formula, symmetry, case, functional, remark, result
zeta′-Au₅Sn, -, "rhodium dopant on a tin site (Rh_Sn), 25% Rh substitution", LDA (VWN), -, "near-Fermi-level density of states (DOS, window half-width ≈ 0.4 eV) 0.391 states/eV per atom"
CaYPt4Sn2, P-6m2, "neutral Pt vacancy (next to 1 Ca, 4 Pt, 3 Sn and 3 Y), 32-atom cell", LAK, -, "near-Fermi-level density of states (DOS, window half-width ≈ 0.4 eV) 0.460 states/eV per atom"
Ba₂Ga₃Ge₄In, "P4̄m2, No. 115", "cadmium dopant on an indium site (Cd_In), 1 of 4 replaced", LDA, -, "near-Fermi-level density of states (DOS, window half-width ≈ 0.4 eV) 0.351 states/eV per atom"
A15 GeMo₃, -, "cobalt dopant on a molybdenum site (Co_Mo), 1 of 24 replaced", PBEsol, -, "near-Fermi-level density of states (DOS, window half-width ≈ 0.4 eV) 0.578 states/eV per atom; spin polarization near E_F -0.72 %; highest spin moment of any atom 0.584 μB"
Au₆GaZn, "C2/m, No. 12", "neutral zinc vacancy defect (Vac_Zn), 32-atom simulation cell", PBEsol, doubtful, "near-Fermi-level density of states (DOS, window half-width ≈ 0.4 eV) 0.271 states/eV per atom"
Hf₅Si₃, "P6₃/mcm, No. 193", "aluminum dopant on a hafnium site (Al_Hf) (8-fold site), 1 of 20 replaced", PBEsol, -, "near-Fermi-level density of states (DOS, window half-width ≈ 0.4 eV) 0.514 states/eV per atom"
GaGeRu₆, "P6̄m2, No. 187", -, LDA, "doubtful: the average over energy may be far from the value at the Fermi level itself, and can even change the other way", "near-Fermi-level density of states (DOS, window half-width ≈ 0.4 eV) 1.284 states/eV per atom"
La₃Mg₄Sc, "P4/mmm, No. 123", "neutral lanthanum-on-magnesium antisite defect (La_Mg) (9-fold site), 32-atom simulation cell", PBEsol, -, "near-Fermi-level density of states (DOS, window half-width ≈ 0.4 eV) 1.077 states/eV per atom"
Ag₃Ba₂MgZn₄, "P4̄m2, No. 115", "neutral silver interstitial (Agᵢ), 30-atom simulation cell", r2SCAN, -, "near-Fermi-level density of states (DOS, window half-width ≈ 0.4 eV) 0.519 states/eV per atom"
La2YNi2B2N3, I4/mmm, "O substituting for N (next to 1 B), 1 in 15", r2SCAN, -, "near-Fermi-level density of states (DOS, window half-width ≈ 0.4 eV) 0.387 states/eV per atom"
BaScP2O8, P-3m1, -, r2SCAN+SOC, -, "near-Fermi-level density of states (DOS, window half-width ≈ 0.4 eV) 0.671 states/eV per atom"
Ag₅Y, "F4̄3m, No. 216", "zinc dopant on a silver site (Zn_Ag) (6-fold site), 1 of 20 replaced", MS1, -, "near-Fermi-level density of states (DOS, window half-width ≈ 0.4 eV) 0.471 states/eV per atom"
La11ZrZn12Sn12, P-31m, -, SCAN+rVV10, -, "near-Fermi-level density of states (DOS, window half-width ≈ 0.4 eV) 0.320 states/eV per atom"
As₃Cd₃PbSb₃Sn₂, "Cm, No. 8", -, vdW-DF3-opt1, -, "near-Fermi-level density of states (DOS, window half-width ≈ 0.4 eV) 0.164 states/eV per atom"
Ni₄P₂Yb, "P4₂/mnm, No. 136", "neutral nickel vacancy defect (Vac_Ni), 28-atom simulation cell", HSE06, -, "near-Fermi-level density of states (DOS, window half-width ≈ 0.4 eV) 0.507 states/eV per atom"
CaIn₄Mg₆, "P6̄m2, No. 187", "neutral magnesium vacancy defect (Vac_Mg) (11-fold site), 33-atom simulation cell", LDA, -, "near-Fermi-level density of states (DOS, window half-width ≈ 0.4 eV) 0.375 states/eV per atom"
CHfN₃Zr₃, "P4mm, No. 99", -, LDA, -, "near-Fermi-level density of states (DOS, window half-width ≈ 0.4 eV) 0.298 states/eV per atom"
CoCu₅Y₆, "Immm, No. 71", -, HSE12, -, "near-Fermi-level density of states (DOS, window half-width ≈ 0.4 eV) 0.510 states/eV per atom"
C₆Nb₃V₂W, "Pm, No. 6", "molybdenum dopant on a niobium site (Mo_Nb) (site 3 of 3), 1 of 6 replaced", r2SCAN, -, "near-Fermi-level density of states (DOS, window half-width ≈ 0.4 eV) 0.427 states/eV per atom"
Ta2RhC, R-3m, "neutral C vacancy, 28-atom cell", r2SCAN, -, "near-Fermi-level density of states (DOS, window half-width ≈ 0.4 eV) 0.600 states/eV per atom"
Sc₃SiTe₂, "C2/m, No. 12", "selenium dopant on a tellurium site (Se_Te) (site 2 of 3), 1 of 12 replaced", PBEsol, -, "near-Fermi-level density of states (DOS, window half-width ≈ 0.4 eV) 0.393 states/eV per atom"
AgAu₆Sn₅, "Pm, No. 6", "neutral tin vacancy defect (Vac_Sn) (site 5 of 5), 24-atom simulation cell", HSE06, -, "near-Fermi-level density of states (DOS, window half-width ≈ 0.4 eV) 0.322 states/eV per atom"
Ag₄Cu₄O₅P, "C2, No. 5", pair in the close arrangement, HSE06, "doubtful: the cells may be in different spin or electronic states, so their differences needn't come from the stated change", "near-Fermi-level density of states (DOS, window half-width ≈ 0.4 eV) 0.025 states/eV per atom; total spin moment per cell 4 μB"
AlCaPt₂Sc, "I4̄m2, No. 119", "neutral aluminum-on-scandium antisite defect (Al_Sc), 25-atom simulation cell", SOGGA, -, "near-Fermi-level density of states (DOS, window half-width ≈ 0.4 eV) 0.527 states/eV per atom"
Al₅CoY, "P4/mmm, No. 123", "iron dopant on a cobalt site (Fe_Co), 16.7% Fe substitution", LDA, -, "near-Fermi-level density of states (DOS, window half-width ≈ 0.4 eV) 0.322 states/eV per atom"
Ga4AlAsSb4, R3m, "Ge substituting for Ga (site 4 of 4), 25% Ge", OFR2, -, "near-Fermi-level density of states (DOS, window half-width ≈ 0.4 eV) 0.214 states/eV per atom"
MgPt7Ge2Bi2, Fmmm, "Ga substituting for Ge, 1 in 4", SG4, -, "near-Fermi-level density of states (DOS, window half-width ≈ 0.4 eV) 0.577 states/eV per atom"
Ba₃Nb₂O₉Sc, "P3̄m1, No. 164", "neutral niobium vacancy defect (Vac_Nb), 30-atom simulation cell", PBEsol, -, "near-Fermi-level density of states (DOS, window half-width ≈ 0.4 eV) 0.681 states/eV per atom"
Ge₂SbSe₃Y₆, "P1̄, No. 2", "neutral antimony-on-selenium antisite defect (Sb_Se) (site 1 of 2), 36-atom simulation cell", rMS-RPBEl, -, "near-Fermi-level density of states (DOS, window half-width ≈ 0.4 eV) 0.182 states/eV per atom"
CrRh, P4/mmm, "Pd substituting for Rh, 1 in 16", HSE03, -, "near-Fermi-level density of states (DOS, window half-width ≈ 0.4 eV) 0.610 states/eV per atom"
NiP₂Si, "P3m1, No. 156", -, r2SCAN, -, "near-Fermi-level density of states (DOS, window half-width ≈ 0.4 eV) 0.357 states/eV per atom"
tetragonal YC2, I4/mmm, "Lu substituting for Y, 1 in 8", r2SCAN, -, "near-Fermi-level density of states (DOS, window half-width ≈ 0.4 eV) 0.247 states/eV per atom"